Compound  Case  Method  Remark  Intensity-weighted average harmonic wavenumber [1/cm]
α-cristobalite SiO2(101) with 4.9 single silanols per nm²  band of the Si-O stretch of OH bonded to Si (mixed with the motion of the slab's own bonds; bend of OH bonded to Si; the 2nd highest in wavenumber of 3 such; 2 modes per cell) at the reacting site after the step O-H* + Si(nPr)(OMe)3 → O-Si(OMe)3* + C3H8, 1.6 nm² cell  DFT (PBEsol)  such values missed their lab check in r2SCAN+rVV10; the product may have lower forms  950